crystal & symmetry & case & method & mean distance to the nearest neighbour [Å] & mean distance from the Pb site to its 12 nearest neighbours [Å] \\
\hline
NbInPb & Cmcm, no. 63 & cell parameters taken from NbInSn & r2SCAN & 2.878 & 3.147 \\